At the r2SCAN level, CaCo2N2 in I4/mcm shows a mean atoms-in-molecules (AIM) charge on Ca of 1.48 e, a mean atoms-in-molecules (AIM) charge on Co of 0.55 e and a mean atoms-in-molecules (AIM) charge on N of -1.29 e. At the r2SCAN level, NiIrAu in P4/nmm shows a mean atoms-in-molecules (AIM) charge on Ni of 0.33 e, a mean atoms-in-molecules (AIM) charge on Ir of -0.15 e and a mean atoms-in-molecules (AIM) charge on Au of -0.18 e. According to r2SCAN, Hf3Rh2Pd in P4/mmm has a mean atoms-in-molecules (AIM) charge on Hf of 1.60 e, a mean atoms-in-molecules (AIM) charge on Rh of -1.66 e and a mean atoms-in-molecules (AIM) charge on Pd of -1.50 e. According to r2SCAN, BaPt3In2 in P6/mmm has a mean atoms-in-molecules (AIM) charge on Ba of 1.32 e, a mean atoms-in-molecules (AIM) charge on Pt of -0.85 e and a mean atoms-in-molecules (AIM) charge on In of 0.62 e. At the r2SCAN level, Sr2Ir3CuSn4 in P-4m2 shows a mean atoms-in-molecules (AIM) charge on Sr of 1.43 e, a mean atoms-in-molecules (AIM) charge on Ir of -1.39 e, a mean atoms-in-molecules (AIM) charge on Cu of -0.20 e and a mean atoms-in-molecules (AIM) charge on Sn of 0.38 e. At the r2SCAN level, Mg8Cu2Zn in Immm shows a mean atoms-in-molecules (AIM) charge on Mg of 1.37 e, a mean atoms-in-molecules (AIM) charge on Cu of -3.84 e and a mean atoms-in-molecules (AIM) charge on Zn of -3.31 e. At the r²SCAN+rVV10 level, GeOSe in P21/c shows a mean atoms-in-molecules (AIM) charge on Ge of 1.80 e, a mean atoms-in-molecules (AIM) charge on O of -1.26 e and a mean atoms-in-molecules (AIM) charge on Se of -0.54 e. At the r2SCAN level, Sc2PdAg in P4/mmm shows a mean atoms-in-molecules (AIM) charge on Sc of 1.57 e, a mean atoms-in-molecules (AIM) charge on Pd of -1.74 e and a mean atoms-in-molecules (AIM) charge on Ag of -1.41 e. According to r²SCAN+rVV10, Li2PbSnCl8 in P-1 has a mean atoms-in-molecules (AIM) charge on Li of 0.90 e, a mean atoms-in-molecules (AIM) charge on Pb of 1.36 e, a mean atoms-in-molecules (AIM) charge on Sn of 2.14 e and a mean atoms-in-molecules (AIM) charge on Cl of -0.66 e. At the r²SCAN+rVV10 level, Ca5Ga2Sb6 in Pbam shows a mean atoms-in-molecules (AIM) charge on Ca of 1.41 e, a mean atoms-in-molecules (AIM) charge on Ga of 0.21 e and a mean atoms-in-molecules (AIM) charge on Sb of -1.24 e. According to r²SCAN+rVV10, Tl4TeCl2 in I-42d has a mean atoms-in-molecules (AIM) charge on Tl of 0.56 e, a mean atoms-in-molecules (AIM) charge on Te of -0.78 e and a mean atoms-in-molecules (AIM) charge on Cl of -0.73 e. According to r²SCAN+U, SrVO3 in P-1 has a mean atoms-in-molecules (AIM) charge on Sr of 1.66 e, a mean atoms-in-molecules (AIM) charge on V of 2.08 e and a mean atoms-in-molecules (AIM) charge on O of -1.25 e.